{"compound": "Ta₂O₅", "space_group": "Cmmm, no. 65", "method": "DFT (PBE)", "calculated widest DOS gap near the Fermi level E_F [eV]": 2.328, "calculated gap between the highest occupied and lowest unoccupied levels [eV]": 2.328, "experiment": "Ta2O5 (phase not stated): band gap 4.1 eV (approximate value)"}